Simulation summary

compound & space group & case & functional & true shear stress at a shear strain of 1.4% [GPa] & true shear stress at a shear strain of 3.5% [GPa] & true shear stress at a shear strain of 7% [GPa] & true shear stress at a shear strain of 10.5% [GPa] & true shear stress at a shear strain of 14% [GPa] & true shear stress at a shear strain of 17.5% [GPa] \\
\hline
Si & Fd$\bar{3}$m, #227 & ordered C-for-Si substitution (1 per 32 Si sites), neutral Si$_{31}$C supercell, space group I$\bar{4}$3m, (111)[11$\bar{2}$] shear, all other stress components relaxed & r2SCAN & 0.87 & 2.11 & 4.00 & 5.54 & 6.76 & 7.57 \\